Simulation summary

According to HISS, Ru on Si's site in 3C-SiC [F-43m] (net spin 1 μB at charge +1 and 0 μB at charge 0) (remark: such barriers missed their lab check, and real ones can be far lower) has a classical capture barrier from the configuration-coordinate curves (electron capture at charge +1) of 2.26 eV, a Marcus capture barrier (electron capture at charge +1) of 2.33 eV and a Marcus capture barrier (hole capture at charge 0) of 0.54 eV.

According to HISS, C on O's site in HfZrO4 [Pc] (on the O site with 2 Hf + 2 Zr neighbours at a mean 2.19 Å, net spin 0 μB at charge +2 and 1 μB at charge +1, in a metastable form at charge +2) (remark: one charge is never the lowest (negative U); such barriers missed their lab check, and real ones can be far lower) has a classical capture barrier from the configuration-coordinate curves (electron capture at charge +2) of 0.58 eV and a Marcus capture barrier (electron capture at charge +2) of 0.50 eV.

At the HISS level, S_O in beta-Ga2O3 [C2/m, No. 12] (on the O site with 3 Ga neighbours at a mean 1.91 Å, net spin 0 μB at charge +2 and 1 μB at charge +1) (remark: a lower electronic state was found; one charge is never the lowest (negative U); one vibration describes it poorly; from an extrapolated curve; such barriers missed their lab check, and real ones can be far lower) shows a classical capture barrier from the configuration-coordinate curves (electron capture at charge +2) of 0.01 eV and a Marcus capture barrier (electron capture at charge +2) of 0.02 eV.

According to HSE06, C_i in monoclinic ZrO2 (net spin 0 μB at charge +4 and 1 μB at charge +3, in a metastable form at charge +3) (remark: one charge is never the lowest (negative U); the host also self-traps holes; such barriers missed their lab check, and real ones can be far lower) has a classical capture barrier from the configuration-coordinate curves (hole capture at charge +3) of 0.17 eV and a Marcus capture barrier (hole capture at charge +3) of 0.28 eV.

At the HISS level, the (Ca_Ga–P_N) defect complex in wurtzite GaN (net spin 1 μB at charge 0 and 0 μB at charge -1) (remark: the pair isn't bound at some charges; such barriers missed their lab check, and real ones can be far lower) shows a classical capture barrier from the configuration-coordinate curves (electron capture at charge 0) of 1.65 eV, a Marcus capture barrier (electron capture at charge 0) of 1.66 eV and a Marcus capture barrier (hole capture at charge -1) of 0.30 eV.

According to HISS, the (Pt_Si–Te_Si) defect complex in Si-I (net spin 0 μB at charge +2 and 1 μB at charge +1) (remark: from an extrapolated curve; such barriers missed their lab check, and real ones can be far lower) has a classical capture barrier from the configuration-coordinate curves (electron capture at charge +2) of 1.44 eV.

At the HISS level, the (F_O–Ti_Hf) defect complex in monoclinic HfO2 [P2_1/c, No. 14] (on the O site with 3 Hf neighbours at a mean 2.08 Å, net spin 0 μB at charge +1 and 1 μB at charge 0, in a metastable form at charge 0) (remark: the host also self-traps holes; such barriers missed their lab check, and real ones can be far lower) shows a classical capture barrier from the configuration-coordinate curves (hole capture at charge 0) of 1.37 eV and a Marcus capture barrier (hole capture at charge 0) of 1.10 eV.

According to HISS, the (F_O–W_In) defect complex in InGaZnO4 [P2/m, No. 10] (with its cations ordered, on the In site with 6 O neighbours at a mean 2.19 Å and the O site with 1 Ga + 3 In neighbours at a mean 2.15 Å, net spin 1 μB at charge +3 and 2 μB at charge +2) (remark: the pair isn't bound at some charges; such barriers missed their lab check, and real ones can be far lower) has a classical capture barrier from the configuration-coordinate curves (electron capture at charge +3) of 0.00 eV, a Marcus capture barrier (electron capture at charge +3) of 0.00 eV, a classical capture barrier from the configuration-coordinate curves (hole capture at charge +2) of 1.41 eV and a Marcus capture barrier (hole capture at charge +2) of 0.54 eV.